First-principles data

r2SCAN gives Ti15SiN16 (Im-3m) an incompressibility of 296 GPa.
r2SCAN gives Ti4NiC2 (I4/mmm) a total magnetic moment per atom of 0.00 μB/atom.